Crystal  Space group  System  Theory  Remark  Result
A-lanthanum oxide  -  vanadium at the La position  r2SCAN meta-GGA  -  distance from the V atom to its nearest neighbour, O (charge +2) 1.72 Å; displacement of the V atom from the lattice site (charge +2) 0.80 Å; distance from the V atom to its nearest neighbour, O (charge +1) 1.77 Å; displacement of the V atom from the lattice site (charge +1) 0.74 Å; distance from the V atom to its nearest neighbour, O (charge 0) 1.91 Å; displacement of the V atom from the lattice site (charge 0) 0.66 Å
anion dissociation (BH3(CO)⁻ → BH2(CO) + H⁻, gas phase)  -  -  ωB97M-V//ωB97X-D3(BJ)  not checked against measurements  dissociation energy at 0 K 2.65 eV
Ga migration along the Σ5 (210)[001] symmetric tilt grain boundary in fcc Al  -  -  DFT (PBEsol)  the same calculation in r2SCAN missed its lab check; may depend on the cell's width  activation energy in the easiest direction minus the bulk's -0.78 eV; activation energy in the easiest direction minus the bulk's, plus the segregation energy -0.99 eV
initially bare TiN(100), after replacing 8.4 N per nm² by 3 F each  -  0.71 nm² cell  r²SCAN+rVV10  a rebuilt layer, which a real surface needn't reach  mean Bader charge before the modification (surface Ti bonded to 1 F of the added atoms) 1.78 e; mean Bader charge after the modification (surface Ti bonded to 1 F of the added atoms) 1.89 e; mean length of the intact back bonds to N before the modification (surface Ti bonded to 1 F of the added atoms) 2.110 Å; mean length of the intact back bonds to N after the modification (surface Ti bonded to 1 F of the added atoms) 2.097 Å
bare copper(111)  -  FC6H4NH2 adsorbed, 0.88 nm² cell, gas at 10 Pa  transition-state theory on r²SCAN+rVV10  -  log10 of the equilibrium fractional coverage by the intact molecule, ignoring reactions (250 °C) -2.8
decomposition of adsorbed CH2NH2 to adsorbed CH2 and adsorbed NH2 on the Mo(110) surface  -  -  rev-vdW-DF2  -  C-N distance in the transition state (breaking bond) 2.07 Å; magnitude of the transition state's imaginary frequency (rigid slab) 441 cm-1; net Bader charge on the adsorbate in the transition state -0.76 e; zero-point correction to the forward barrier -0.12 eV
clean TiN(100) slab versus an a-Si3N4 slab with mixed termination (4.3 NH2 + 4.3 NH per nm²)  -  initial uptake of bis(ethylcyclopentadienyl)ruthenium after the inhibitor pyrrole (100 Pa; a full layer wherever it stays), precursor at 10 Pa  transition-state theory on rev-vdW-DF2//r²SCAN+rVV10 (no better than guessing on published processes)  this method missed its lab check on sticking probabilities; first steps on ideal surfaces, not a film's selectivity; one patch of a glass that a learned potential made; the limits are for a further step that takes 1 s or no time; the slab has a lower form; this approach missed its lab check on selectivity; uptake on Si3N4 is rough; uptake on TiN(100) is rough  lower limit of log10 of the uptake rate on TiN(100) over that on Si3N4 (150 °C) -13.9; lower limit of log10 of the uptake rate on TiN(100) over that on Si3N4 (250 °C) -13.7; lower limit of log10 of the uptake rate on TiN(100) over that on Si3N4 (350 °C) -13.5; upper limit of log10 of the uptake rate on TiN(100) over that on Si3N4 (150 °C) -6.7; upper limit of log10 of the uptake rate on TiN(100) over that on Si3N4 (250 °C) -5.3; upper limit of log10 of the uptake rate on TiN(100) over that on Si3N4 (350 °C) -4.4
gaseous Al(CH2CHCH2)Cl2  -  -  PBE0-D3(BJ)  -  dipole moment 2.62 D; HOMO energy -7.35 eV; calculated HOMO-LUMO gap 6.17 eV; zero-point energy 192.4 kJ/mol; standard entropy at 298 K 382 J/(mol K)
P_Ti defect 1.1 Å beneath the Si/Ti-terminated (0001) surface of Ti5Si3  -  P relaxes off the site  rev-vdW-DF2  this method missed its lab check on pure metals; not fully relaxed  substitution energy (P taken from gaseous PH3 minus 3/2 H2, Ti returned to solid Ti) 1.40 eV; segregation energy (from the like site 3.8 Å deep, negative if this site is favored) -0.17 eV
bare C54 TiSi2(001) surface  -  reaction Hf(NMe2)4 → Hf(NMe2)3* + NMe2* (Hf(NMe2)4 = tetrakis(dimethylamido)hafnium) at a full inhibitor layer of (dimethylamino)trimethylsilane (bound by SiMe3(NMe2) → SiC3H9* + C2H6N*; 1.3 per nm²), less one molecule per cell,, 1.57 nm² cell  r²SCAN+rVV10  not checked against measurements; the slab has a lower form  transition-state energy (relative to the separated reactants) -2.69 eV; activation barrier (from the adsorbed state) 0.25 eV; shift of the transition-state energy by the inhibitor (inhibited less uninhibited surface, each at its best site) 0.13 eV; reaction energy (from the separated reactants to the adsorbed products) -2.98 eV
α-cristobalite SiO2(101) surface with a coverage of 4.9 F/nm²  -  etch step (*O)SiF3 + COF2(g) → *OCOF + SiF4(g) (COF2 breaking the last Si-O back bond; once the site has reacted with 2 HF), 1.63 nm² cell  HSE06-D3(BJ)//r²SCAN+rVV10  r2SCAN+rVV10 missed its lab check on barriers  activation barrier (from the adsorbed state) 2.21 eV; transition-state energy (relative to the separated reactants) 1.84 eV; reverse barrier (from the adsorbed products) 2.11 eV
bare ruthenium(0001)  -  reaction Ru(chd)(CO)3 → C9H7O3Ru* + H* (by C-H scission; Ru(chd)(CO)3 = tricarbonyl(1,3-cyclohexadiene)ruthenium) at a full inhibitor layer of 3-hexyne (bound by hexyne → C6H9* + ½ H2; 3.2 per nm²), 1.57 nm² cell, gas at 10 Pa  transition-state theory on rev-vdW-DF2//r²SCAN+rVV10  not checked against measurements; an unconfirmed saddle; the inhibitors move aside, over an unknown barrier; with estimated vibrations  log10 of the rate constant of the reaction from the adsorbed state in s⁻¹ (250 °C) -8.5
aqueous conversion of [Bi(NH3)6(H2O)]³⁺ (capped octahedral, singlet) to [Bi(NH3)6]³⁺ (octahedral, singlet)  -  balanced by liquid water  LC-ωPBE-D3(BJ)/SMD//B3LYP-D4 with no outer waters  not checked against measurements  standard Gibbs energy change at 25 °C -3.4 kJ/mol
cubic diamond (carbon)  -  Ag_{i} center  G0W0 from r²SCAN + r²SCAN relaxation energies  a lower state may be missing; not converged with the cell's size; less sure for a partly filled d or f shell; the host's gap may be too narrow; not checked against measurements  transition level above valence band (+1/0) 2.33 eV; transition level above valence band (0/-1) 3.82 eV
antimony-doped silicon (Fd-3m) with a substitutional dopant concentration of 7.7×10²⁰ cm⁻³ (1.56 at.%)  -  periodic array of neutral dopants, at the undoped r2SCAN lattice, no spin-orbit coupling  r2SCAN meta-GGA  not checked against measurements  calculated band gap of the undoped host 0.779 eV
(Mg, Ta) co-doped BaTiO3 perovskite (1 Mg and 2 Ta on Ti sites per 8 f.u.)  -  lowest arrangement found, stress-free, space group Cm, pseudocubic axes a ≤ b ≤ c  DFT-LDA  not checked against measurements; the cell is polar, so this may be a frozen ferroelectric's response; includes local shifts around the defects  ionic polarization from formal charges 11.2 μC/cm²
TiSi (titanium monosilicide)  No. 62  one B atom captured by the Si monovacancy, B next to 2 Si and 7 Ti, including the vacancy's formation, B taken from B2H6 with release of H2, removed Si referred to the pure element  RPBE on rescaled r²SCAN geometries  not checked against measurements  solution energy (without zero-point energy) 0.68 eV; solution energy (with zero-point energy from r2SCAN) 0.33 eV
NbReSi  No. 189  r2SCAN structure  LAK  -  product ρλ of resistivity and mean free path (constant mean free path, along a) 28.6 ×10⁻¹⁶ Ω m²; product ρλ of resistivity and mean free path (constant mean free path, along c) 11.1 ×10⁻¹⁶ Ω m²; product ρλ of resistivity and mean free path (constant mean free path, from the conductivity's mean over directions) 18.7 ×10⁻¹⁶ Ω m²
a-InGaZnO4 cooled at a rate of 270 × 10¹² K/s  -  O atom (bonded to 3 In and 1 Ga; 2.97 Å from the defect) at interstitial H (charge -1; as a hydroxyl; nearest metals Ga at 2.5 Å, Ga at 2.6 Å, Zn at 2.6 Å, In at 2.7 Å and Ga at 2.8 Å)  r2SCAN meta-GGA  not checked against measurements; a learned potential made the glass; it may ionize in a larger cell; metals trap two of the electrons, and in HSE06 such forms are almost never as stable as charge +1; includes a lasting rearrangement of the glass; without the cell's charged background, about 0.2 eV higher per unit of positive charge; with the core hole its sign may differ  initial-state O 1s binding-energy shift (relative to its element's mean in the defect-free film) 0.36 eV; initial-state O 1s binding-energy shift (relative to the same atom without the defect) 0.01 eV
Sr-Hf co-doped wurtzite AlN with 8.33% Sr and 8.33% Hf on the cation sites  -  stress-free, one quasi-random Al40Sr4Hf4N48 cell  DFT-LDA  the same calculation in r2SCAN+rVV10 missed its lab check  electromechanical coupling kt² 8.3 %
amorphous In-Zn-O with In:Zn = 1:3  -  O atom (bonded to 1 In and 3 Zn; 2.67 Å from the defect) at interstitial H (charge -1; as H on metal; nearest metals Zn at 1.6 Å, Zn at 1.9 Å, In at 2.9 Å, Zn at 3.0 Å and Zn at 3.0 Å)  r2SCAN meta-GGA  not checked against measurements; a learned potential made the glass; usually not the lowest form at this charge; without the cell's charged background, about 0.2 eV higher per unit of positive charge; with the core hole its sign may differ  initial-state O 1s binding-energy shift (relative to its element's mean in the defect-free film) -0.02 eV; initial-state O 1s binding-energy shift (relative to the same atom without the defect) -0.04 eV
hydroxylated monoclinic HfO2(-111), with 2.3 terminal OH and 2.3 bridging OH per nm²  -  band of the skeletal bend at C bonded to C and three F (mixed with the skeletal bend at C bonded to C and two O; the highest in wavenumber of 4 such; one mode per cell) at the reacting site after the step OH* + CF3COOH → O2CCF3* + H2O, 1.3 nm² cell  DFT (PBEsol)  such values missed their lab check in r2SCAN+rVV10; the product may have lower forms  harmonic wavenumber 703 cm-1
the reaction CH3CH(CH2)NC(CH3)NCH(CH3)CH3* + O* → CH3CH(CH)NC(CH3)NCH(CH3)CH3* + OH* on Co(0001)  -  -  r²SCAN+rVV10//rev-vdW-DF2  the same calculation in rev-vdW-DF2 missed its lab check; its magnetic state may differ from rev-vdW-DF2's  activation barrier from the separately adsorbed reactants 1.03 eV
zinc-blende boron phosphide  -  O_{i} center, neutral, 1e20 defects/cm³  HSE06 (partly with r²SCAN force constants) + T-matrix and Boltzmann transport  the same calculation in r2SCAN missed its lab check; from a small supercell, whose images affect the defect strongly  lattice thermal conductivity at 300 K (free paths limited by boundaries to 20 nm) 29.7 W/(m K); lattice thermal conductivity at 300 K (free paths limited by boundaries to 100 nm) 73.0 W/(m K); lattice thermal conductivity at 300 K (free paths limited by boundaries to 1000 nm) 138 W/(m K)
amorphous In-Ga-Zn oxide (In:Ga:Zn = 1:1:4)  -  Zn atom (bonded to 4 O; 2.51 Å from the defect) at interstitial H (charge +1; as a hydroxyl; nearest metals Zn at 2.5 Å, In at 2.6 Å, Ga at 2.7 Å, In at 2.8 Å and Zn at 2.9 Å)  HSE06 on r²SCAN geometries  such values missed their lab check; a learned potential made the glass  quadrupole coupling C_Q of ⁶⁷Zn -16.2 MHz
initially bare anatase TiO2(101), after adsorbing 3.4 HF per nm²  -  removal of one surface atom as TiF4(g), 1.16 nm² cell  RPBE//r²SCAN+rVV10  not checked against measurements; a rebuilt layer, which a real surface needn't reach; an upper bound  removal energy (at the easiest site found, with any ligands taken from the surface) 2.14 eV
gaseous Ni(iPr-amd)⁻  -  singlet, rearranged, anion of: (N,N'-diisopropylacetamidinato)nickel  ωB97X-D3(BJ)  lacks the spin-orbit correction  shortest Ni-N distance 1.952 Å
shorted PbTiO3-based FeCAP (P4mm phase, (001) orientation) with Pt(001) electrodes  -  17 cation planes thick, ending in TiO2, fcc Pt strained to fit the film, abrupt single-domain model, with Sn in place of all the outermost cations at its top interface  RPBE on r²SCAN+rVV10 geometries  not checked against measurements; carriers spilled into the film in r2SCAN+rVV10, so barriers and fields reflect a pinned band edge, not the interface; such voltages were far off in lab checks, mostly with the wrong sign  built-in voltage (top electron barrier minus bottom, at zero displacement field) 0.67 V
4H-silicon carbide  -  Zn_{Si} center, 4H polytype, hexagonal (h) Si site, neutral, 2 unpaired electrons  HSE06 hybrid DFT  rough, as its electronic state depends on the k-points  distance from Zn to C (the 2 nearest C) 2.01 Å; stretching force constant between Zn and C (the 2 nearest C) 4.8 eV/Å²; distance from Zn to C (the 3rd nearest C) 2.05 Å; stretching force constant between Zn and C (the 3rd nearest C) 4.8 eV/Å²; distance from Zn to C (the 4th nearest C) 2.11 Å; stretching force constant between Zn and C (the 4th nearest C) 2.0 eV/Å²
F/NH-terminated a-Si3N4 (4.3 F/nm², 4.3 NH/nm²)  -  etch step (*N)SiF3 + H(g) → *N• + SiHF3(g) (H• breaking the last Si-N back bond, from the Si side; once the site has reacted with 2 HF), at a site with one Si that starts bonded to F at 1.57, F at 1.58, F at 1.58 and N at 1.67 Å, whose 1.67 Å bond breaks, 1.16 nm² cell  rev-vdW-DF2//r²SCAN+rVV10  not checked against measurements; its edge-sharing tetrahedra may be unusually reactive; one patch of a glass that a learned potential made; one site of one small amorphous model; the surface is metastable, as it has a lower form  reaction energy (from the separated reactants to the separated products) 0.81 eV; reaction energy (from the separated reactants to the adsorbed products, before desorption) 0.44 eV; desorption energy of the gaseous product 0.37 eV
dissociative electron ionisation of an isolated RuI4 molecule into RuI3⁺, atomic iodine and 2 outgoing electrons  -  -  ωB97M-V//ωB97X-D3(BJ)  not checked against measurements; includes a large, rough spin-orbit shift; a ground state's spin is unsure  thermochemical threshold energy at 0 K 10.19 eV
cerium-doped HfO2 in the polar Pca2_1 phase, Ce on 6.25% of cation sites  -  (111) film at -3% biaxial strain, one quasi-random Hf30Ce2O64 cell, uniform polarization reversal with oxygen crossing the cation planes, through Pbcm  r²SCAN+rVV10  this method missed its lab check; real films switch at far lower fields  intrinsic coercive field from the path's steepest slope (forward) 17.3 MV/cm; intrinsic coercive field from the path's steepest slope (backward) 16.3 MV/cm